First-principles data

We ran r2SCAN+rVV10 on one Ir atom on a substrate-free GaS single layer with an isolated S vacancy in the uppermost S plane (where the adatom comes to rest after approaching the upper face) (remark: this method missed its lab check) and found that its height above the sheet's mid-plane is 2.36 Å.

We ran r2SCAN+rVV10 on one Al atom on free-standing monolayer 1H-WSe2 with O in place of one Se of the upper face (where it lands from above) (remark: this method missed its lab check) and found that its height above the sheet's mid-plane is 2.87 Å.

We ran rev-vdW-DF2 on single Fe atom on S-deficient freestanding monolayer 1H-TaS2, one S atom removed from the top surface (adatom binding site reached from the lower side) (remark: the same calculation in r2SCAN+rVV10 missed its lab check) and found that its height above the sheet's mid-plane is -1.86 Å.

When one Rh atom on free-standing monolayer 1T-TiS2 with one S vacancy in the upper face (at the transition state for passing through) is calculated with r2SCAN+rVV10, the height above the sheet's mid-plane is -0.04 Å, the Bader charge of Rh is -0.22 e, the shortest Rh-Ti distance is 2.36 Å, the shortest Rh-S distance is 2.42 Å and the deformation energy of the sheet is 0.67 eV.

When one Rh atom on a substrate-free InSe single layer with an isolated Se vacancy in the uppermost Se plane (at the global minimum of the potential energy surface) is calculated with r2SCAN+rVV10, the height above the sheet's mid-plane is 0.10 Å, the Bader charge of Rh is -0.77 e, the Hirshfeld moment of Rh is 0.37 μB, the net spin moment is 1 μB and the shortest Rh-In distance is 2.58 Å.

We ran rev-vdW-DF2 on Pt adatom on free-standing O-doped 1H-TaS2 monolayer (one upper-face S replaced by O) (at the global minimum of the potential energy surface) and found that its height above the sheet's mid-plane is -1.61 Å, its Bader charge of Pt is -0.26 e, its Hirshfeld moment of Pt is 0.00 μB, its net spin moment is 0 μB, its shortest Pt-S distance is 2.26 Å and its shortest Pt-Ta distance is 2.48 Å.

When one Fe atom on substrate-free monolayer 1H-WS2 with a W-centred vacancy including three of its first-shell S atoms (cut from the top face) (adatom binding site reached from the lower side) is calculated with r2SCAN+rVV10 (remark: this method missed its lab check), the height above the sheet's mid-plane is -0.21 Å.

We ran r2SCAN+rVV10 on single Sb atom on S-deficient freestanding monolayer 1H-MoS2, one S atom removed from the top surface (adatom binding site reached from the lower side) (remark: this method missed its lab check) and found that its height above the sheet's mid-plane is -3.98 Å.

We ran r2SCAN+rVV10 on single Ca atom on S-deficient freestanding monolayer 1H-WS2, one S atom removed from the top surface (saddle-point geometry for through-sheet diffusion) and found that its height above the sheet's mid-plane is -0.59 Å, its Bader charge of Ca is 1.19 e, its Hirshfeld moment of Ca is 0.00 μB, its net spin moment is 0 μB, its shortest Ca-S distance is 2.38 Å and its shortest Ca-W distance is 2.45 Å.

We ran r2SCAN+rVV10 on single Cs atom on Se-deficient freestanding monolayer 1H-WSe2, one Se atom removed from the top surface (adatom binding site reached from the lower side) (remark: this method missed its lab check) and found that its height above the sheet's mid-plane is -4.59 Å.

When one Ru atom on a substrate-free GaSe single layer with an isolated Se vacancy in the uppermost Se plane (adatom binding site reached from the lower side) is calculated with r2SCAN+rVV10 (remark: this method missed its lab check), the height above the sheet's mid-plane is -3.85 Å.

We ran r2SCAN+rVV10 on Au adatom on free-standing O-doped 1H-MoTe2 monolayer (one upper-face Te replaced by O) (saddle-point geometry for through-sheet diffusion) and found that its height above the sheet's mid-plane is 2.29 Å, its Bader charge of Au is -0.26 e, its Hirshfeld moment of Au is 0.00 μB, its net spin moment is 1 μB, its shortest Au-Te distance is 2.55 Å and its shortest Au-Mo distance is 2.64 Å.

We ran r2SCAN+rVV10 on one Y atom on substrate-free monolayer 1H-WS2 with a W-centred vacancy including three of its first-shell S atoms (cut from the top face) (at the global minimum of the potential energy surface) and found that its height above the sheet's mid-plane is 0.53 Å, its Bader charge of Y is 1.64 e, its Hirshfeld moment of Y is 0.08 μB, its net spin moment is 1 μB, its shortest Y-S distance is 2.73 Å and its shortest Y-W distance is 3.20 Å.

We ran r2SCAN+rVV10 on single Cs atom on Se-deficient freestanding monolayer 1H-MoSe2, one Se atom removed from the top surface (saddle-point geometry for through-sheet diffusion) and found that its height above the sheet's mid-plane is -1.43 Å, its Bader charge of Cs is 0.60 e, its Hirshfeld moment of Cs is 0.08 μB, its net spin moment is 1 μB, its shortest Cs-Se distance is 2.75 Å and its shortest Cs-Mo distance is 2.78 Å.

We ran r2SCAN+rVV10 on one In atom on free-standing single-layer h-BN with an SW (55-77) defect (adatom binding site reached from the lower side) (remark: this method missed its lab check; the atom heals the defect) and found that its height above the sheet's mid-plane is -3.00 Å.

We ran r2SCAN+rVV10 on Ru adatom on free-standing O-doped 1H-MoTe2 monolayer (one upper-face Te replaced by O) (at the global minimum of the potential energy surface) and found that its height above the sheet's mid-plane is -0.01 Å, its Bader charge of Ru is -0.05 e, its Hirshfeld moment of Ru is 0.00 μB, its net spin moment is 0 μB, its shortest Ru-O distance is 2.26 Å and its shortest Ru-Mo distance is 2.39 Å.